Calculated properties

MgSc3Ag2 (space group No. 123) | PET-MAD-S 1.6 (machine-learned potential) | isotropic shear modulus μ (Hill approximation): 30.12 GPa | VRH-averaged elastic modulus E: 78.03 GPa | second-order elastic constant C11: 88.26 GPa | second-order elastic constant C12: 56.23 GPa | second-order elastic constant C13: 51.21 GPa | second-order elastic constant C33: 79.46 GPa